Computed values

crystal & symmetry & system & theory & result \\
\hline
Sm3Cu3Sb4 & I-43d & interstitial H & the study of a defect (r2SCAN, against HSE06's band edges) & defect formation energy E$_{f}$ (E$_{F}$ at midgap, most favorable chemical potentials) 1.38 eV \\
X2-Sc$_{2}$SiO$_{5}$ & - & Li$_\text{i}$ & the study of a defect (r2SCAN, against HSE06's band edges, with one trapped carrier's self-interaction removed) & defect formation energy E$_{f}$ (E$_{F}$ at midgap, most favorable chemical potentials) -0.12 eV; interstitial formation energy at mid-gap (elemental reference) -1.46 eV \\
monoclinic Zn$_{3}$Mo$_{2}$O$_{9}$ & P2$_{1}$/m & Ag$_\text{i}$ & the study of a defect (r2SCAN, against HSE06's band edges) & defect formation energy E$_{f}$ (E$_{F}$ at midgap, most favorable chemical potentials) 1.07 eV; formation energy of interstitial Ag at mid-gap, referenced to elemental Ag 1.07 eV \\
monoclinic BeGeAsP & Cc & C$_\text{As}$ & the study of a defect (r2SCAN, against HSE06's band edges) & defect formation energy E$_{f}$ (E$_{F}$ at midgap, most favorable chemical potentials) 1.91 eV \\
Bi2O2Te & I4/mmm & Ga on Bi's site & the study of a defect (r2SCAN, against HSE06's band edges) & defect formation energy E$_{f}$ (E$_{F}$ at midgap, most favorable chemical potentials) 2.15 eV \\
tetragonal Ag$_{2}$InBSe$_{4}$ & I$\bar{4}$ & O$_\text{i}$ & the study of a defect (r2SCAN, against HSE06's band edges) & defect formation energy E$_{f}$ (E$_{F}$ at midgap, most favorable chemical potentials) 2.66 eV; interstitial formation energy at mid-gap (elemental reference) -1.34 eV \\
AgIn2AsS2 & I-4m2 & interstitial Li & the study of a defect (r2SCAN+rVV10, against HSE06's band edges) & defect formation energy E$_{f}$ (E$_{F}$ at midgap, most favorable chemical potentials) 0.62 eV; interstitial formation energy at mid-gap (elemental reference) -1.63 eV \\
tetragonal BeZnGe$_{2}$As$_{4}$ & I$\bar{4}$2m & Be$_\text{i}$ & the study of a defect (r2SCAN, against HSE06's band edges) & defect formation energy E$_{f}$ (E$_{F}$ at midgap, most favorable chemical potentials) 1.71 eV; interstitial formation energy at mid-gap (elemental reference) 1.56 eV \\
monoclinic TiGeTe$_{6}$ & C2/m & H$_\text{i}$ & the study of a defect (r2SCAN+rVV10, against HSE06's band edges) & defect formation energy E$_{f}$ (E$_{F}$ at midgap, most favorable chemical potentials) 1.58 eV \\
orthorhombic TiSnO$_{4}$ & Cmmm & Mn$_\text{Ti}$ & the study of a defect (r2SCAN, against HSE06's band edges) & defect formation energy E$_{f}$ (E$_{F}$ at midgap, most favorable chemical potentials) 0.19 eV \\
enargite-type Cu$_{3}$PSe$_{4}$ & - & Ge$_\text{i}$ & the study of a defect (r2SCAN, against HSE06's band edges) & defect formation energy E$_{f}$ (E$_{F}$ at midgap, most favorable chemical potentials) 2.42 eV; interstitial formation energy at mid-gap (elemental reference) 1.46 eV \\
tetragonal KLiSe & P4/nmm & As$_\text{Se}$ & the study of a defect (r2SCAN+rVV10, against HSE06's band edges) & defect formation energy E$_{f}$ (E$_{F}$ at midgap, most favorable chemical potentials) 0.72 eV \\